DFT results

Crystal, Case, Method, Remark, Result
SiMe3(OMe) adsorbed on amorphous HfO2 with 6.7 OH per nm², "molecular adsorbate, areal density 0.84 nm⁻²", r²SCAN+rVV10, "not checked against measurements; one small patch, and a learned potential made the glass", adsorption energy (negative if bound) -1.28 eV
MoCl3 adsorbed on Si-terminated Mo5Si3(110), -, r²SCAN+rVV10//rev-vdW-DF2, the same calculation in rev-vdW-DF2 missed its lab check, "adsorption energy E_ads (negative = bound) -4.78 eV; ΔEf (vs. Mo(s), HCl(g), H2(g)) -4.09 eV"
Mo(CO)6 adsorbed on α-cristobalite SiO2(101) with 4.9 Si-CH3 per nm², "molecular adsorbate, areal density 0.61 nm⁻²", RPBE-D3//r²SCAN+rVV10, not checked against measurements, adsorption energy (negative if bound) -0.40 eV
atomic F adsorbed on Rh(111) precovered with 4.0 I per nm², 1.01 nm² cell, RPBE//rev-vdW-DF2, the same calculation in rev-vdW-DF2 missed its lab check on clean surfaces, adsorption energy E_ads (negative = bound) -3.23 eV; adsorption energy relative to that on the clean surface (positive = destabilized) 0.00 eV